* tetragonal Pd$_{2}$Ag$_{2}$Al (space group I4/mmm): PET-MAD-S 1.6 (machine-learned potential) K$_{0}$ 113 GPa
* trigonal ZrSn$_{2}$S$_{3}$Se$_{3}$ (space group P3m1): HSE06+D3(BJ) K$_{0}$ 42 GPa
* tetragonal GdTeSe$_{2}$O (space group P4/nmm): SevenNet-l3i5 (machine-learned potential) K$_{0}$ 59 GPa
* Zr4Se3S5 (space group Cm): GFN1-xTB (tight binding) (remark: doubtful: it relaxed to a cell whose proportions differ from the given one's by over 8%) K$_{0}$ 41 GPa
* ZrTa3Ge2 (space group Fmm2): PET-OMat-S (machine-learned potential) K$_{0}$ 175 GPa
* hexagonal Zr$_{5}$MoC$_{2}$N$_{4}$ (space group P$\bar{6}$m2): PET-OMAD-S (machine-learned potential) K$_{0}$ 232 GPa
* tetragonal Ti$_{2}$TaWN$_{4}$ (space group I4/mmm): GGA-PBEsol K$_{0}$ 341 GPa
* Mg3HgRhNi (space group C2): r²SCAN K$_{0}$ 52 GPa
* tetragonal ordered HgSi$_{0.5}$Ge$_{0.5}$P$_{2}$ (space group I$\bar{4}$): GGA-PBEsol K$_{0}$ 80 GPa
* tetragonal Ba$_{4}$Ga$_{4}$Al$_{3}$Si (space group I$\bar{4}$2m): MACE-MPA-0 (machine-learned potential) K$_{0}$ 28 GPa
* cubic Ir$_{2}$Si (space group Fm$\bar{3}$m): GGA-PBEsol K$_{0}$ 276 GPa
* cubic Rb$_{3}$SeO$_{4}$H (space group P$\bar{4}$3m): LDA K$_{0}$ 32 GPa
* orthorhombic ScZrNi$_{2}$ (space group Amm2): SevenNet-l3i5 (machine-learned potential) K$_{0}$ 115 GPa
* tetragonal TiVRu$_{2}$ (space group P4/mmm): PET-OMAD-S (machine-learned potential) K$_{0}$ 230 GPa
* tetragonal Sc$_{3}$Pd$_{2}$Au (space group P4/mmm): HSE03 K$_{0}$ 115 GPa
* tetragonal BaCaLa$_{2}$Rh (space group P4/mmm): optB88-vdW K$_{0}$ 39 GPa
* BaAuO2 (space group C2/m): GGA-PBEsol K$_{0}$ 83 GPa
* ZrPdSi (space group P-6m2): HSE06 K$_{0}$ 165 GPa
* orthorhombic Cu$_{3}$Co (space group Pmmm): r²SCAN K$_{0}$ 153 GPa
* tetragonal YCuNiP$_{2}$ (space group I$\bar{4}$m2): PET-OMat-S (machine-learned potential) (remark: doubtful: the cell is unstable against strain in DFT) K$_{0}$ 122 GPa
* hexagonal Lu$_{4}$SnN$_{2}$S (space group P$\bar{6}$m2): PET-MAD-S 1.6 (machine-learned potential) K$_{0}$ 114 GPa
* orthorhombic Nb$_{2}$CoNi$_{3}$Si$_{4}$ (space group C222): GGA-PBEsol K$_{0}$ 211 GPa
* tetragonal Sr$_{2}$Ca$_{2}$Sb$_{2}$S (space group I4/mmm): GGA-PBEsol K$_{0}$ 41 GPa
* NaLi2LaSb2 (space group P-3m1): GGA-PBEsol K$_{0}$ 41 GPa
* tetragonal Sc$_{2}$CuAl (space group P4/mmm): PET-OMat-S (machine-learned potential) K$_{0}$ 81 GPa
* orthorhombic YBO$_{2}$Se (space group Cmc2$_{1}$): SevenNet-l3i5 (machine-learned potential) K$_{0}$ 48 GPa
* orthorhombic YZn$_{2}$ (space group Imma): HSE06 K$_{0}$ 67 GPa
* tetragonal BaAuMg$_{2}$Si (space group I4mm): PET-OMat-S (machine-learned potential) K$_{0}$ 47 GPa
* tetragonal CsMg$_{4}$Bi$_{3}$ (space group P4/mmm): PBEsol+D3(BJ) K$_{0}$ 27 GPa
* orthorhombic Sr$_{2}$CuRuFe$_{2}$Si$_{4}$ (space group C222): MACE-MPA-0 (machine-learned potential) K$_{0}$ 74 GPa
* cubic ScPdCuZn (space group F$\bar{4}$3m): GGA-PBEsol K$_{0}$ 126 GPa
* orthorhombic Ta$_{4}$C$_{3}$Si (space group Pmm2): SevenNet-l3i5 (machine-learned potential) (remark: doubtful: it relaxed to a cell whose proportions differ from the given one's by over 8%) K$_{0}$ 248 GPa